| formula | symmetry | case | functional | remark | result |
|---|---|---|---|---|---|
| MnMgRb2F6 | P4/mmm, tetragonal | (001) biaxial strain, ε_∥ = +1.5%, ε_⊥ = 0 | PBEsol+DMFT | not the ground state | max. long-lived d moment (PM state) 4.922 μ_B; highest instantaneous on-site magnetic moment of the d electrons 4.929 μ_B |
| Ti2NbCu6Al3 | P4/mmm | -1.5% biaxial strain in the (001) plane | PBEsol+DMFT | - | max. long-lived d moment (PM state) 0.414 μ_B; highest instantaneous on-site magnetic moment of the d electrons 1.756 μ_B; quasiparticle mass enhancement 1.300 |
| BiGaIr2Nb2 | I-42d, tetragonal | - | PBEsol+DMFT | - | max. long-lived d moment (PM state) 0.045 μ_B; highest instantaneous on-site magnetic moment of the d electrons 1.699 μ_B |
| MnK2GeF6 | R-3, rhombohedral | (0001)-plane biaxial strain: +2% | PBEsol+DMFT | - | max. long-lived d moment (PM state) 4.911 μ_B; highest instantaneous on-site magnetic moment of the d electrons 4.920 μ_B |
| Zn4FeLu | F-43m, cubic | - | PBEsol+DMFT | - | max. long-lived d moment (PM state) 1.416 μ_B; highest instantaneous on-site magnetic moment of the d electrons 2.130 μ_B; quasiparticle mass enhancement 2.547 |
| FeMn4Ta5 | P4/mmm, tetragonal | pressure: 16 GPa | PBEsol+DMFT | - | max. long-lived d moment (PM state) 0.537 μ_B; highest instantaneous on-site magnetic moment of the d electrons 1.747 μ_B; quasiparticle mass enhancement 1.433 |
| NiPt2Co3 | P3m1, trigonal | - | PBEsol+DMFT | - | max. long-lived d moment (PM state) 1.507 μ_B; highest instantaneous on-site magnetic moment of the d electrons 1.867 μ_B; quasiparticle mass enhancement 2.942 |
| V2HfN | Cmc21, orthorhombic | cell parameters taken from HfTi2N | PBEsol+DMFT | - | max. long-lived d moment (PM state) 0.942 μ_B; highest instantaneous on-site magnetic moment of the d electrons 2.140 μ_B; quasiparticle mass enhancement 1.768 |
| WNb3S7Te | Pm | -2.4% biaxial strain in the (001) plane | PBEsol+DMFT | - | max. long-lived d moment (PM state) 0.205 μ_B; highest instantaneous on-site magnetic moment of the d electrons 1.690 μ_B; quasiparticle mass enhancement 1.109 |
| Ni3GeSe2 | P63/mmc, hexagonal | cell parameters taken from Ni3GeTe2 | PBEsol+DMFT | - | max. long-lived d moment (PM state) 0.168 μ_B; highest instantaneous on-site magnetic moment of the d electrons 1.032 μ_B; quasiparticle mass enhancement 1.469 |
| Fe6SnSi | P4/mmm | +1.2% uniaxial strain along [110] | PBEsol+DMFT | - | max. long-lived d moment (PM state) 2.404 μ_B; highest instantaneous on-site magnetic moment of the d electrons 2.639 μ_B |
| Co3Fe2Ge | P-3m1, trigonal | - | PBEsol+DMFT | - | max. long-lived d moment (PM state) 2.514 μ_B; highest instantaneous on-site magnetic moment of the d electrons 2.733 μ_B |
| RuZr2Si3 | P63/mmc, hexagonal | - | PBEsol+DMFT | - | max. long-lived d moment (PM state) 0.079 μ_B; highest instantaneous on-site magnetic moment of the d electrons 1.431 μ_B; quasiparticle mass enhancement 1.038 |
| CoO2 | R-3m, rhombohedral | - | PBEsol+DMFT | - | max. long-lived d moment (PM state) 0.657 μ_B; highest instantaneous on-site magnetic moment of the d electrons 1.559 μ_B; quasiparticle mass enhancement 1.906 |
| RhMn3 | P-4m2, tetragonal | - | PBEsol+DMFT | - | max. long-lived d moment (PM state) 1.725 μ_B; highest instantaneous on-site magnetic moment of the d electrons 2.635 μ_B; quasiparticle mass enhancement 3.682 |
| Pb4MnNi3La2 | P-4m2, tetragonal | - | PBEsol+DMFT | not the ground state | max. long-lived d moment (PM state) 3.638 μ_B; highest instantaneous on-site magnetic moment of the d electrons 3.754 μ_B |